Crystal, Space group, Case, Theory, Result
rhombohedral CuSiAsS, R3m, -, r2SCAN, lowest zone-center optical phonon frequency (negative if imaginary) 77.47 cm⁻¹
trigonal ScPd2AgGa2, P-3m1, -, PET-OMat-S (machine-learned potential), E_form -0.60 eV atom⁻¹
orthorhombic ordered Sn0.25Si0.75, Imm2, under uniaxial strain of -0.8% in the [001] direction, CHGNet 0.3.0 (machine-learned potential), lowest zone-center optical phonon frequency (negative if imaginary) 36.28 cm⁻¹
tetragonal Mg3BeN2O, P4/mmm, -, TASK, me* 0.34 m_e